1. hexagonal Mn$_{3}$N (P6$_{3}$22, hexagonal): r²SCAN+rVV10 net moment 0.00 μB per atom
2. InMo6S8 (R-3), (01-12) surface: DFT (r2SCAN) work function 5.36 eV
3. orthorhombic Li$_{18}$Ta$_{17}$ReO$_{36}$ (Amm2, orthorhombic): DFT (r2SCAN) (remark: the magnetic order is undecided) net moment 0.03 μB per atom
4. cubic Co$_{2}$AlSn (Fm$\bar{3}$m, cubic), (110) face: DFT (r2SCAN) work function 4.58 eV
5. orthorhombic ZnPdP$_{2}$O$_{7}$ (Imma, orthorhombic), (130) face: DFT (r2SCAN) (remark: perhaps lowered by a distortion) surface energy 0.85 J/m²
6. Nb25S48 (Cm): DFT (r2SCAN) shear modulus 32 GPa, Young's modulus 77 GPa
7. LiMg14AlO16 (P4/mmm): DFT (r2SCAN) energy of formation -2.97 eV per atom
8. tetragonal Mg$_{6}$AuIn$_{3}$ (P4/mmm, tetragonal), (110) face: DFT (r2SCAN) surface energy 0.70 J/m²
9. triclinic ordered SrHf$_{0.125}$Zr$_{0.875}$O$_{3}$ (P$\bar{1}$, triclinic): r²SCAN0 energy of formation -3.65 eV per atom
10. trigonal Ba$_{5}$Ta$_{4}$O$_{15}$ (P$\bar{3}$m1, trigonal): DFT (r2SCAN) depth of the self-trapped electron's level 0.87 eV, electron self-trapping energy 0.19 eV, depth of the level of an electron self-trapped on Ta 0.87 eV
11. Y7NbPd40Sn8 (I4/mmm): DFT (r2SCAN) bulk modulus 139 GPa
12. trigonal BiTiRuO$_{6}$ (P312, trigonal), (11$\bar{2}$2) face: DFT (r2SCAN) surface energy 0.73 J/m²
13. TaWB2 (Amm2), (001) surface: the study of adsorption in HSE06+D4 (starting from r²SCAN's structures) adsorption energy of O by HSE06+D4 -0.804 eV
14. monoclinic Tb$_{2}$Ir$_{2}$Ge (C2/c, monoclinic), (11$\bar{1}$) face: DFT (r2SCAN) work function 3.34 eV
15. MgInGaTe4 (I-4): hybrid DFT (HSE06) calculated least direct gap 2.13 eV, calculated band gap with spin-orbit coupling 1.84 eV
16. tetragonal Al$_{2}$SiSe (I$\bar{4}$2d, tetragonal): DFT (r2SCAN) density-of-states mass of the electrons 0.63 mₑ, density-of-states mass of the holes 2.28 mₑ, electrons' least distance to the next band, among the states near their edge 0.00 eV, electron mass in the lightest direction 0.39 mₑ, electron mass in the heaviest direction 0.46 mₑ, distance from the electrons' edge to the other spin's 0.00 eV
17. orthorhombic SrCu$_{3}$O$_{4}$ (Cmmm, orthorhombic), (001) face: DFT (r2SCAN) adsorption energy of H2O by r2SCAN -0.85 eV, adsorption energy of NH3 by r2SCAN -0.75 eV, adsorption energy of H2O less that of NH3 by r2SCAN -0.096 eV
18. Ti15OsS32 (Cm): DFT (r2SCAN) largest atomic moment 0.89 μB, magnetisation 0.00 T, lead of parallel spins over the best other order -10 meV per magnetic atom
19. monoclinic CuP$_{2}$ (copper diphosphide) (P2$_{1}$/c, monoclinic), (100) face: r²SCAN+rVV10 surface energy 0.72 J/m²
20. orthorhombic Sm$_{2}$Co$_{5}$B$_{4}$ (Fmmm, orthorhombic): DFT (r2SCAN) density 8.40 g/cm³, energy above competing phases 30 meV/atom, states at Fermi level 0.26 per eV per atom
21. SrO2 (I4/mmm), (100) surface: DFT (r2SCAN) adsorption energy of whole CH4 in r2SCAN -0.26 eV
22. monoclinic MgSb$_{2}$Se$_{4}$ (C2/m, monoclinic): DD-RSH-CAM with spin-orbit coupling calculated excess of the least direct gap over the band gap by DD-RSH-CAM 0.10 eV
23. tetragonal In$_{2}$SiSe (I$\bar{4}$2d, tetragonal), (102) face: DFT (r2SCAN) surface energy 0.61 J/m²
24. LiCuIn4 (I4/mcm), (001) surface: DFT (r2SCAN) adsorption energy of whole CO2 in r2SCAN -0.27 eV